Calculated properties

At the DD-RSH-CAM level, a Rh-on-Al substitution in cubic InAl₃P₄ [P4̄3m] (an ordered alloy) shows a nearest-neighbour Rh–P distance, charge state -1 of 2.38 angstrom, an off-centre displacement of the Rh atom at charge -1 of 0.00 angstrom, a nearest-neighbour Rh–P distance, charge state -2 of 2.37 angstrom and an off-centre displacement of the Rh atom at charge -2 of 0.16 angstrom.